DFT (PBEsol) predicts that PtPdRb4C4 in C2/m has a mean interatomic distance between palladium and its 2 nearest neighbouring atoms of 1.978 Å and a mean interatomic distance between platinum and its 2 nearest neighbouring atoms of 1.963 Å.